hydroxylated (0001) surface of α-Al$_{2}$O$_{3}$ with a bridging OH density of 15.3 nm⁻², reaction O-AlEt2* + H2O2 → O-AlEt(OEt)* + H2O (oxidant's insertion; following O-H* + AlEt3 → O-AlEt2* + C2H6; the grafted Al is bonded to one O and one OH of the surface), 1.37 nm² surface cell / RPBE//r2SCAN+rVV10 (remark: not checked against measurements) / forward reaction barrier from the adsorbed state: 0.62 eV / TS energy vs. separated reactants: 0.33 eV / reverse activation energy from the adsorbed products: 4.49 eV / overall energy barrier including desorption (largest rise from any state to a later one): 0.62 eV
the reaction SiCl2F2* → SiClF2* + Cl* on Si-terminated HfSi(210) (axes b < c < a) / harmonic transition-state theory on RPBE//rev-vdW-DF2 (remark: DFT didn't follow the whole path) / lg(k$_{rev}$/s⁻¹) at 300 °C, site-normalised, unit coverages: -4.5 / log10 of the reaction probability per gas-surface collision at 300 °C: -9.7
initially bare Al(111), then modified (added H: 14.5 per nm²), recoil ejection of AlH from the surface, kick along the outward normal to the group AlH as a whole, which has 3 Al-H bonds to the surface and whose Al lies 1.58 Å below the highest atom, 0.83 nm² cell at 0 K, one trajectory after a recoil of 4.146 eV, the departing fragment being the kicked atoms with any ligands that hung on them, less any that have broken away / r2SCAN molecular dynamics / normal kinetic energy of the departing fragment at 9.99 fs: 3.38 eV / normal kinetic energy of the departing fragment at 22.38 fs: 2.12 eV / normal kinetic energy of the departing fragment at 36.94 fs: 1.38 eV / normal kinetic energy of the departing fragment at 52.04 fs: 1.51 eV / normal kinetic energy of the departing fragment at 69.55 fs: 0.84 eV / normal kinetic energy of the departing fragment at 92.38 fs: 0.59 eV
beta-Ga2O3 in C2/m, Zn on Ga's site next to a vacancy of O, charge 0, spin 1/2, on the O site with 3 Ga at a mean 1.91 Å and the Ga site with 6 O at a mean 2.00 Å, about C1 symmetry, nucleus: O with 4 Ga at 1.88 to 2.07 Å, 1.88 Å from the atom with the most spin / r2SCAN on HSE06 geometries (remark: this charge is never the stable one; in a test radical the isotropic part was over 25% off the all-electron value) / ¹⁷O A$_{iso}$: -37.5 MHz / A$_{dip}$(¹⁷O) (A∥ = A$_{iso}$ + 2A_dip): -6.61 MHz